When Al2In2PAsSb2 (Cm) is calculated with DFT-HSE06, the volume is 27.9 Å³/atom.